First-principles data

Within HSE06 on r²SCAN+rVV10 geometries, α-PbO2-type TiO2 with 2 Ca for Ti and 2 O vacancies in 8 formula units (lowest-energy configuration found, zero stress) (remark: the same calculation in r2SCAN+rVV10 missed its lab check; the rutile cell is probably only metastable; the rutile cell is partly reconstructed; the α-PbO2-type cell is probably only metastable; the α-PbO2-type cell is partly reconstructed; these methods wrongly put other TiO2 phases below rutile; the α-PbO2-type cell's phonons weren't tested) is found to have an energy relative to the rutile phase of -63.8 meV per formula unit. Within HSE06 on r²SCAN+rVV10 geometries, substitutionally doped TiO2 (α-PbO2 prototype, 16 formula units) with Ca occupying 1 of the Ti sites and F occupying 2 of the O sites (lowest-energy configuration found, zero stress) (remark: the same calculation in r2SCAN+rVV10 missed its lab check; the rutile cell can't hold a distortion that may lower it; these methods wrongly put other TiO2 phases below rutile; the α-PbO2-type cell's phonons weren't tested) is found to have an energy relative to the rutile phase of -12.3 meV per formula unit. nitrogen-doped TiO2 anatase with interstitial hydrogen (1 N in place of O and 1 H_int in 8 formula units) (lowest-energy configuration found, zero stress) was studied in r²SCAN+rVV10 (remark: this method missed its lab check; these methods wrongly put other TiO2 phases below rutile), where its energy relative to the rutile phase equals -15.7 meV per formula unit. Within LDA, Al/V co-substituted anatase TiO2 with 1 Al and 1 V on the Ti sublattice per 8 f.u. (lowest-energy configuration found, zero stress) (remark: the same calculation in r2SCAN+rVV10 missed its lab check; these methods wrongly put other TiO2 phases below rutile) is found to have an energy relative to the rutile phase of -1.8 meV per formula unit.